Simulation summary

With r2SCAN, we obtain for calcite-type AlBO3 [R-3c] a strength per volume of all the infrared lines between 770 and 1250 cm⁻¹ of 0.00 km/mol per Å³.